Cl on O's site next to Mg on Zr's site in monoclinic ZrO2 in P21/c (charge 0, spin 1/2, on the O site with 3 Zr at a mean 2.09 Å, about C1 symmetry, nucleus: Zr with 6 O at 2.05 to 2.25 Å and 1 Cl at 2.67 Å, 5.1 Å from the atom with the most spin) was studied in HSE06 (remark: this charge is never the stable one), where its ⁹¹Zr quadrupole coupling constant CQ equals -44.9 MHz, its quadrupolar asymmetry parameter ηQ equals 0.35, its net spin within the atom's Voronoi cell equals 0.009 electrons, its Ns↑ − Ns↓ in the atom's PAW sphere equals 0.001 electrons, its local p-channel spin population (PAW-sphere projection) equals 0.001 electrons and its d-orbital spin population in the atom's PAW sphere equals 0.003 electrons.